Computed values

- orthorhombic Sr$_{2}$IrO$_{5}$ [Pna2$_{1}$]: r2SCAN meta-GGA bulk modulus 99 GPa
- wurtzite HgSe: r2SCAN meta-GGA bulk modulus 50 GPa [experimental value: HgSe (zincblende, F-43m): bulk modulus 50 GPa]
- La3Hf2N5 [I4/mmm]: r2SCAN meta-GGA bulk modulus 136 GPa
- Ta$_{6}$Co$_{7}$ mu phase: r2SCAN meta-GGA bulk modulus 211 GPa
- monoclinic LiBe$_{4}$P$_{3}$ [Cm]: r2SCAN meta-GGA bulk modulus 83 GPa
- hexagonal Ba$_{2}$Sr$_{3}$Si$_{7}$ [P$\bar{6}$2m]: r2SCAN meta-GGA bulk modulus 50 GPa
- BaB8 [P4/mmm]: r2SCAN meta-GGA bulk modulus 147 GPa
- Y2O3 [I-42d]: r2SCAN meta-GGA bulk modulus 130 GPa [experimental value: Y2O3 (Ia-3): bulk modulus 145 GPa]